Crystal	Symmetry	lab value	Functional	Remark	Result
CrSiSe$_3$	R$\bar{3}$, rhombohedral	-	r2SCAN+rVV10	without scattering by spins	aa component of the lattice thermal conductivity tensor at 300 K (BTE with r2SCAN force constants) 25.44 W/(m K); b-axis lattice thermal conductivity at 300 K from the Boltzmann transport equation with r2SCAN 25.44 W/(m K); lattice thermal conductivity κ$_L$ in the c direction at 300 K from the phonon BTE with the r2SCAN functional 2.15 W/(m K); average LTC at 300 K excluding isotope scattering, from r2SCAN Boltzmann transport calculations 18.41 W/(m K); largest principal value of the lattice thermal conductivity tensor at 300 K from r²SCAN with van der Waals interactions 25.4 W/(m K)
BaSO$_4$	Pnma, orthorhombic	thermal conductivity 1.33 W/(m K) (barite, polycrystal, 298 K)	r2SCAN	-	aa component of the lattice thermal conductivity tensor at 300 K (BTE with r2SCAN force constants) 0.93 W/(m K); b-axis lattice thermal conductivity at 300 K from the Boltzmann transport equation with r2SCAN 0.80 W/(m K); lattice thermal conductivity κ$_L$ in the c direction at 300 K from the phonon BTE with the r2SCAN functional 0.79 W/(m K); r2SCAN BTE mean free path Λ$_{50}$ at 50% thermal conductivity accumulation at 300 K 4.8 nm; average LTC at 300 K excluding isotope scattering, from r2SCAN Boltzmann transport calculations 0.84 W/(m K); four-phonon scattering fraction for heat-carrying modes at 300 K from the Boltzmann transport equation with r2SCAN 44.2 %
NbO$_2$I	Pnma, orthorhombic	-	r2SCAN+D4	-	aa component of the lattice thermal conductivity tensor at 300 K (BTE with r2SCAN force constants) 1.11 W/(m K); b-axis lattice thermal conductivity at 300 K from the Boltzmann transport equation with r2SCAN 11.58 W/(m K); lattice thermal conductivity κ$_L$ in the c direction at 300 K from the phonon BTE with the r2SCAN functional 11.83 W/(m K); four-phonon scattering fraction for heat-carrying modes at 300 K from the Boltzmann transport equation with r2SCAN 6.7 %; r2SCAN BTE mean free path Λ$_{50}$ at 50% thermal conductivity accumulation at 300 K 26.5 nm; average LTC at 300 K excluding isotope scattering, from r2SCAN Boltzmann transport calculations 8.19 W/(m K)
Mg$_2$SnGeP$_4$	I$\bar{4}$, tetragonal	-	r2SCAN+rVV10	-	aa component of the lattice thermal conductivity tensor at 300 K (BTE with r2SCAN force constants) 16.93 W/(m K); b-axis lattice thermal conductivity at 300 K from the Boltzmann transport equation with r2SCAN 16.93 W/(m K); lattice thermal conductivity κ$_L$ in the c direction at 300 K from the phonon BTE with the r2SCAN functional 18.39 W/(m K); r2SCAN BTE mean free path Λ$_{50}$ at 50% thermal conductivity accumulation at 300 K 204.3 nm; average LTC at 300 K excluding isotope scattering, from r2SCAN Boltzmann transport calculations 18.35 W/(m K); four-phonon scattering fraction for heat-carrying modes at 300 K from the Boltzmann transport equation with r2SCAN 6.8 %
sulvanite-type Cu$_3$VTe$_4$	P$\bar{4}$3m, cubic	-	r2SCAN+rVV10	-	aa component of the lattice thermal conductivity tensor at 300 K (BTE with r2SCAN force constants) 6.78 W/(m K); b-axis lattice thermal conductivity at 300 K from the Boltzmann transport equation with r2SCAN 6.78 W/(m K); lattice thermal conductivity κ$_L$ in the c direction at 300 K from the phonon BTE with the r2SCAN functional 6.78 W/(m K); r2SCAN BTE mean free path Λ$_{50}$ at 50% thermal conductivity accumulation at 300 K 109.4 nm; average LTC at 300 K excluding isotope scattering, from r2SCAN Boltzmann transport calculations 6.93 W/(m K); four-phonon scattering fraction for heat-carrying modes at 300 K from the Boltzmann transport equation with r2SCAN 12.1 %
monoclinic Cu2SiS3	Cc	thermal conductivity 1.2 W/(m K) (low-temperature allotrope, polycrystal, 298 K)	r2SCAN	-	aa component of the lattice thermal conductivity tensor at 300 K (BTE with r2SCAN force constants) 4.90 W/(m K); b-axis lattice thermal conductivity at 300 K from the Boltzmann transport equation with r2SCAN 4.23 W/(m K); lattice thermal conductivity κ$_L$ in the c direction at 300 K from the phonon BTE with the r2SCAN functional 4.70 W/(m K); r2SCAN BTE mean free path Λ$_{50}$ at 50% thermal conductivity accumulation at 300 K 122.5 nm; average LTC at 300 K excluding isotope scattering, from r2SCAN Boltzmann transport calculations 4.56 W/(m K); four-phonon contribution to the total scattering rate of heat-carrying phonons at 300 K (r2SCAN) 13.23 %
PtS	P4$_2$/m, tetragonal	-	r2SCAN	-	aa component of the lattice thermal conductivity tensor at 300 K (BTE with r2SCAN force constants) 33.16 W/(m K); b-axis lattice thermal conductivity at 300 K from the Boltzmann transport equation with r2SCAN 33.16 W/(m K); lattice thermal conductivity κ$_L$ in the c direction at 300 K from the phonon BTE with the r2SCAN functional 29.85 W/(m K); r2SCAN BTE mean free path Λ$_{50}$ at 50% thermal conductivity accumulation at 300 K 151.4 nm; average LTC at 300 K excluding isotope scattering, from r2SCAN Boltzmann transport calculations 34.64 W/(m K); four-phonon scattering fraction for heat-carrying modes at 300 K from the Boltzmann transport equation with r2SCAN 17.8 %
BeCdSi$_2$As$_4$	I$\bar{4}$, tetragonal	-	r2SCAN	-	aa component of the lattice thermal conductivity tensor at 300 K (BTE with r2SCAN force constants) 17.90 W/(m K); b-axis lattice thermal conductivity at 300 K from the Boltzmann transport equation with r2SCAN 17.90 W/(m K); lattice thermal conductivity κ$_L$ in the c direction at 300 K from the phonon BTE with the r2SCAN functional 14.43 W/(m K); r2SCAN BTE mean free path Λ$_{50}$ at 50% thermal conductivity accumulation at 300 K 295.3 nm; average LTC at 300 K excluding isotope scattering, from r2SCAN Boltzmann transport calculations 17.17 W/(m K); four-phonon scattering fraction for heat-carrying modes at 300 K from the Boltzmann transport equation with r2SCAN 8.8 %
YBi(AsO4)2	I-4m2	-	r2SCAN	-	aa component of the lattice thermal conductivity tensor at 300 K (BTE with r2SCAN force constants) 4.54 W/(m K); b-axis lattice thermal conductivity at 300 K from the Boltzmann transport equation with r2SCAN 4.54 W/(m K); lattice thermal conductivity κ$_L$ in the c direction at 300 K from the phonon BTE with the r2SCAN functional 6.75 W/(m K); r2SCAN BTE mean free path Λ$_{50}$ at 50% thermal conductivity accumulation at 300 K 27.7 nm; average LTC at 300 K excluding isotope scattering, from r2SCAN Boltzmann transport calculations 5.28 W/(m K); four-phonon scattering fraction for heat-carrying modes at 300 K from the Boltzmann transport equation with r2SCAN 8.3 %
Si$_2$Se	Cmcm, orthorhombic	-	r2SCAN+rVV10	without scattering by electrons	aa component of the lattice thermal conductivity tensor at 300 K (BTE with r2SCAN force constants) 26.85 W/(m K); b-axis lattice thermal conductivity at 300 K from the Boltzmann transport equation with r2SCAN 2.06 W/(m K); lattice thermal conductivity κ$_L$ in the c direction at 300 K from the phonon BTE with the r2SCAN functional 31.99 W/(m K); average LTC at 300 K excluding isotope scattering, from r2SCAN Boltzmann transport calculations 22.00 W/(m K); r2SCAN-BTE phonon thermal conductivity at 300 K, maximised over all directions 31.99 W/(m K)
Mg$_2$Zn$_3$TeS$_4$	I$\bar{4}$m2, tetragonal	-	r2SCAN	-	aa component of the lattice thermal conductivity tensor at 300 K (BTE with r2SCAN force constants) 8.87 W/(m K); b-axis lattice thermal conductivity at 300 K from the Boltzmann transport equation with r2SCAN 8.87 W/(m K); lattice thermal conductivity κ$_L$ in the c direction at 300 K from the phonon BTE with the r2SCAN functional 3.54 W/(m K); r2SCAN BTE mean free path Λ$_{50}$ at 50% thermal conductivity accumulation at 300 K 46.5 nm; average LTC at 300 K excluding isotope scattering, from r2SCAN Boltzmann transport calculations 7.35 W/(m K); four-phonon scattering fraction for heat-carrying modes at 300 K from the Boltzmann transport equation with r2SCAN 10.5 %
GeAs$_2$	Pbam, orthorhombic	-	r2SCAN+D4	-	aa component of the lattice thermal conductivity tensor at 300 K (BTE with r2SCAN force constants) 4.43 W/(m K); b-axis lattice thermal conductivity at 300 K from the Boltzmann transport equation with r2SCAN 1.43 W/(m K); lattice thermal conductivity κ$_L$ in the c direction at 300 K from the phonon BTE with the r2SCAN functional 30.19 W/(m K); four-phonon scattering fraction for heat-carrying modes at 300 K from the Boltzmann transport equation with r2SCAN 7.0 %; r2SCAN BTE mean free path Λ$_{50}$ at 50% thermal conductivity accumulation at 300 K 70.8 nm; average LTC at 300 K excluding isotope scattering, from r2SCAN Boltzmann transport calculations 12.51 W/(m K)